We ran DFT (PBEsol) on trigonal Sn₇Si in P3m1 (+1.5% (101̄0) biaxial strain, out-of-plane dimension fixed) and found that its energy relative to the unstrained cell is 4.838 meV/atom and its mean in-plane stress, positive in tension is 1.520 GPa. When Y2VN2O2 in P-6m2 (at 2.5 GPa) is calculated with MACE-MPA-0 (machine-learned potential), the volume is 13.4 Å³ per atom. We ran DFT (PBE) on monoclinic AgCuO₂ in C2/m (under biaxial strain of -1% in the (001) plane) and found that its theoretical band gap is 0.00 eV. We ran optB88-vdW on hexagonal Si₃P₄ in P6₃/m and found that its volume is 22.4 Å³ per atom. When FeGe2V2O8 in P21/c is calculated with PBE+U, the largest spin moment on one atom is 3.730 μB. We ran DFT (PBEsol) on rhombohedral Ti₃W₃Sb₂ in R32 and found that its density of states within about 0.2 eV of the Fermi level is 0.473 states/eV per atom. We ran DFT (PBE) on hexagonal InGaS₃ in P6₃/mmc and found that its formation energy is -0.48 eV per atom. We ran DFT (PBEsol) on CaCd9Co2 in P6/mmm and found that its volume is 19.7 Å³ per atom.